Formula & Symmetry & Functional & E$_{form}$ [eV/atom] \\
\hline
W$_{2}$GeSi$_{3}$ & P4mm, no. 99 & GGA-PBE & -0.22 \\